Calculated properties

Task: estimate the r2SCAN meta-GGA result for AuPd₆V₂ (C2/m).
Answer: quadrupole coupling size (Au) 222 MHz and highest NQR line (Au) 113 MHz

Task: estimate the r2SCAN+rVV10 result for Au₂Ba₆AsI₃ (C2/m).
Answer: quadrupole coupling size (As) 23.8 MHz and highest NQR line (As) 13.1 MHz

Q: What does r2SCAN meta-GGA give for IrSrBa₄ (C2/c)?
A: The quadrupole coupling size (Ir) is 149 MHz and the highest NQR line (Ir) is 79.4 MHz.

Task: estimate the r2SCAN+rVV10 result for SnAu₂BaSe₄ (I222).
Answer: quadrupole coupling size (Au) 531 MHz and highest NQR line (Au) 266 MHz

Q: What does r2SCAN meta-GGA give for AuCoLa₄ (C2/c)?
A: The quadrupole coupling size (Au) is 58.1 MHz and the highest NQR line (Au) is 32.3 MHz.

Q: What does r2SCAN meta-GGA give for MgPd4Au (Cmmm)?
A: The quadrupole coupling size (Au) is 172 MHz and the highest NQR line (Au) is 86.8 MHz.

Task: estimate the r2SCAN meta-GGA result for Os₂ThSi₂ (I4/mmm).
Answer: quadrupole coupling size (Os) 213 MHz and highest NQR line (Os) 106 MHz

Q: What does r2SCAN meta-GGA give for Zn₃AuLa (I4mm)?
A: The quadrupole coupling size (Au) is 89.9 MHz and the highest NQR line (Au) is 45.0 MHz.